First-principles data

| crystal | space group | case | theory | result |
|---|---|---|---|---|
| LiInSnF₆ | P3̄1c, trigonal | 119Sn Mössbauer resonance | r²SCAN | chemical isomer shift of tin relative to SnO₂ or CaSnO₃ 4.59 mm/s; quadrupole splitting (QS) at the Sn site 0.15 mm/s; Vzz at the Sn nucleus -1.84 ×10²¹ V/m²; tin electric field gradient (EFG) asymmetry parameter 0.00 |
| LaAl(BO3)2 | R-3 | - | r²SCAN | K/μ 2.65; longitudinal elastic wave velocity (vl) 7.42 km s⁻¹; shear sound velocity 3.72 km s⁻¹; average elastic wave velocity vm 4.17 km s⁻¹; T_Debye 566 K; glass limit of κ_lat 1.7 W m-1 K-1 |
| Pt₅Sn | R32, rhombohedral | - | r²SCAN | density of states at the Fermi level 0.69 per eV per atom |
| Tl₂PtBr₄Cl₂ | C2/m, monoclinic | - | r²SCAN+rVV10 | ΔE_hull 2 meV per atom; cohesive energy per atom 2.96 eV per atom; volumetric mass density 6.55 g/cm³; formation energy E_f calculated with spin–orbit coupling (SOC) -0.766 eV per atom |
| ZrIrCuSn | F-43m | - | r²SCAN | V/N 16.9 Å^3/atom |
| C₁₄H₃₀CuN₈O₂S₂ | P1̄, triclinic | - | r²SCAN+rVV10 | N 2p orbital occupancy per atom 3.6; normalized first moment of the occupied N 2p projected density of states about the VBM -5.08 eV; H 1s orbital occupancy per atom 0.6; normalized first moment of the occupied H 1s projected density of states about the VBM -6.16 eV; S 3p orbital occupancy per atom 4.4; normalized first moment of the occupied S 3p projected density of states about the VBM -2.70 eV |
| Ti3Ru4Zn | P4/mmm | - | r²SCAN | interband imaginary permittivity ε″ at 3 eV 29; interband imaginary permittivity ε″ at 5 eV 12 |
| Na₂NiPuO₆ | P2₁/c, monoclinic | - | r²SCAN+U | ΔHf -1.86 eV per atom |
| MnUO₄ | Imma, orthorhombic | - | r²SCAN+U | E_VBM − E_VBM(opposite spin) 1.47 eV; energy separation between the spin-up and spin-down conduction band minima 0.11 eV |
| NbV₆Sn₆ | P6/mmm, hexagonal | - | r²SCAN | Nb 4d orbital occupancy per atom 4.5; EF-referenced center of mass of the occupied Nb 4d partial DOS -2.00 eV; V 3d orbital occupancy per atom 4.0; EF-referenced center of mass of the occupied V 3d partial DOS -1.82 eV; Sn 5s orbital occupancy per atom 1.4; EF-referenced center of mass of the occupied Sn 5s partial DOS -8.01 eV |
| CeSeF | P4/nmm, tetragonal | - | HSE | calculated minimum direct band gap 1.89 eV |
| NbFeAl₂ | P4/mmm, tetragonal | - | r²SCAN | dip position in the reflection spectrum 520 nm; reflectance at the dip minimum 46 % |
| YMgCo₄ | F4̄3m, cubic | - | r²SCAN | closest Co–Co contact distance 2.48 Å; shortest Mg–Co distance 2.91 Å; shortest Y–Co distance 2.91 Å |
| Ca₂ScSbO₆ | C2/m, monoclinic | - | r²SCAN shifted to the HSE06 gap | real part of the refractive index for E ∥ b at 589 nm 1.91; principal refractive index at 589 nm (axis close to the bc-plane normal) 1.92; RI at 589 nm (3° from the c axis) 1.93 |
| NaTl₂YCl₆ | P2₁/c, monoclinic | - | r²SCAN+rVV10 | mean atoms-in-molecules (AIM) charge on Na 0.88 e; mean atoms-in-molecules (AIM) charge on Tl 0.77 e; mean atoms-in-molecules (AIM) charge on Y 2.18 e; mean atoms-in-molecules (AIM) charge on Cl -0.77 e |
| Sr2Pt3Ge5 | Ibam | - | r²SCAN | N(EF) with SOC 0.33 per eV per atom |
| Ag2HgSiTeSe3 | Cm | - | r²SCAN+rVV10 | 46 component of the elastic stiffness tensor in Voigt notation -0.6 GPa |
| HfCrAl₄ | Pmma, orthorhombic | - | r²SCAN | abs(CQ) for Cr 3.86 MHz; frequency of the uppermost Cr NQR line 2.18 MHz |
| CaAuZn₂Sn | I4mm, tetragonal | - | r²SCAN | shear modulus 15.5 GPa; E 43.1 GPa; lateral contraction ratio ν 0.39; volumetric mass density 7.53 g/cm³; bulk modulus B 65.9 GPa; universal anisotropy index (5G_V/GR + KV/KR − 6) 0.37 |
| Ag₂ZnAl₃ | P4/mmm, tetragonal | - | r²SCAN | density of states at the Fermi level 0.29 per eV per atom |
| BaSbF₅ | Pbcm, orthorhombic | - | r²SCAN | abs(CQ) for Sb 397 MHz; frequency of the uppermost Sb NQR line 119 MHz |
| Y₃Ni | Pnma, orthorhombic | - | r²SCAN | magnetic polarization J 0.079 T; spin polarization at the Fermi level 3 % |
| C8H14CuN4O8 | P21/c | - | r²SCAN+rVV10 | Vzz at the Cu nucleus -15.9 ×10²¹ V/m²; copper electric field gradient (EFG) asymmetry parameter 0.23; abs(CQ) for Cu 84.5 MHz; frequency of the uppermost Cu NQR line 42.6 MHz |
| Mg₃Pt₁₂Sb | P4/mmm, tetragonal | - | r²SCAN | N(EF) with SOC 0.76 per eV per atom |